[LDA] monoclinic Nb2Mo4IrPt [Pm, no. 6]: formation energy = -0.23 eV per atom
[SCAN] 21R-SiC (remark: doubtful: it includes the strain energy of another functional's geometry): formation energy = -0.34 eV per atom; vs measured: SiC (phase not stated): formation enthalpy = -65.3 kJ/mol (298 K, marked uncertain)
[LDA] TaNbMo3Mn [R3m] (remark: doubtful: it includes the strain energy of another functional's geometry): formation energy = 0.09 eV per atom
[SevenNet-0 (machine-learned potential)] ZnPtF6 [R-3m]: formation energy = -1.53 eV per atom